Calculated properties

Sr-Zn-In compound Sr₃ZnIn₂ [P4/mmm], fixed Sr₃MgIn₂ cell by HSE06 => density of states within about 0.2 eV of the Fermi level 0.518 states/eV per atom
TaNbGe (tantalum niobium germanide) [Fmmm], uniaxially strained by -2% along [001] by HSE06 => density of states within about 0.2 eV of the Fermi level 0.457 states/eV per atom, energy relative to the unstrained cell 6.243 meV/atom, uniaxial stress, positive in tension -5.844 GPa
D019 YMg3 [P63/mmc] by r²SCAN => density of states within about 0.2 eV of the Fermi level 0.751 states/eV per atom
ZrAg5Ga [P4/mmm], on the lattice of ZrPd5Ga by r²SCAN => density of states within about 0.2 eV of the Fermi level 0.844 states/eV per atom